Computed values

Q: What does HISS give for O interstitial (O_i) near the interface, o-Hf$_{0.5}$Zr$_{0.5}$O$_{2}$(100) on a-Al$_{2}$O$_{3}$ (0.6 Å into the orthorhombic Hf0.5Zr0.5O2 from interface 1, bonded to 1 Al + 1 Hf + 1 O + 1 Zr at charge +2, bonded to 1 Al + 1 Hf + 1 Zr at charge -2) (remark: one site in one model; shallow levels aren't counted; the defect moves or rebonds away from this site)?
A: The stable charge with the Fermi level at the VBM of orthorhombic Hf0.5Zr0.5O2 is 2 e and the stable charge with the Fermi level at the CBM of orthorhombic Hf0.5Zr0.5O2 is -2 e.